DFT results

Formula, Symmetry, Theory, Electronic part of the relative permittivity (εel)
NaCa2GdFe4Ti8O24, Pmm2, "HSE06, on the structure from r2SCAN+U", 5.44